DFT results

## α-cristobalite SiO2(101) surface with 4.9 single silanol groups per nm², band of the bend of OH bonded to Hf and Si (mixed with the wag of NH2 bonded to Hf and N; one mode per cell) at the reacting site after the step O-HfCl3* + N2H4 → O-HfCl2(NHNH2)* + HCl (earlier: HfCl4 binds at O-H and loses Cl as HCl), 1.6 nm² cell
rev-vdW-DF2 results
remark: such values missed their lab check in r2SCAN+rVV10; the product may have lower forms
harmonic vibrational frequency: 1039 cm-1